First-principles data

Calculations on a full inhibitor layer of phenol (bound by phenol → C6H5O* + H*, opening a bond of the surface) on methylated amorphous SiO2 with 2.8 Si-CH3/nm² and 1.4 OH/nm² (model of SiOCH) (supercell area 1.45 nm², surface density 3.4 molecules per nm²) with HSE06-D3(BJ)//r2SCAN+rVV10 (remark: r2SCAN+rVV10 missed its lab check on layers' densities and losses; one patch of a glass that a learned potential made; the layer with a gap isn't in its best packing; the slab may have a lower form; this layer may not form) yield an adsorption reaction energy of the weakest-bound molecule in the layer (negative = exothermic) of -2.02 eV.